Computed values

[DD-PBE0 on HSE06 geometries] zinc-blende InP (space group F-43m), N on P's site next to a vacancy of In, charge -2, spin 1/2, about Cs symmetry, nucleus: P with 3 In at 2.52 to 2.53 Å, 3.99 Å from the atom with the most spin, mean of 2 alike (remark: the isotropic part lacks core polarization): isotropic ³¹P hyperfine coupling a = 62.8 MHz, axial ³¹P hyperfine coupling b (A∥ = a + 2b) = 8.37 MHz